DFT results

When the (110) surface of Sc3Co2Zn [P4/mmm] (8.7 Å film) is calculated with PBEsol, the electron work function is 3.77 eV.